Formula	Space group	Functional	Result	experimental value
Cd3HgTe4	P-43m	HSEsol	average volume per atom 34.0 A^3/atom	-
FeLi2F4	Pbam	PBEsol+U+V	d-orbital contribution to the valence band maximum from PBEsol+U+V 93 %; mean Hubbard parameter U from linear-response calculations 6.26 eV; average metal–ligand intersite Hubbard V from linear response 1.11 eV	-
Pa2O4Se	R-3m	DFT (r2SCAN)	formation energy -3.41 eV atom⁻¹	-
Be2Zn3O5	Cmc21	DFT (PBE)	computed VBM–CBM gap 2.31 eV	-
GeF2	Fm-3m	DFT (PBE)	formation energy -1.90 eV atom⁻¹	GeF2 (P212121): formation enthalpy = -157.3 kcal/mol (single crystal, 298 K, fluorine bomb calorimetry)
Be3Ni6Si2	R-3m	DFT (r2SCAN)	formation energy -0.44 eV atom⁻¹	-
GdZnSi	P-6m2	DFT (r2SCAN)	largest atom-resolved magnetic moment 7.18 μB; saturation magnetisation μ_0M_s 1.43 T; absolute DOS spin polarization at EF 16 %; energy of the lowest non-ferromagnetic order relative to the ferromagnetic state 8 meV per magnetic atom	-
RbRuO4	I41/a	r2SCAN+rVV10	net spin moment 0.00 Bohr magnetons per atom	-